DFT results

- Ga5As3Te3 (Pc): HSE06 with spin-orbit coupling excess of the least direct gap over the band gap with spin-orbit coupling in HSE06 0.00 eV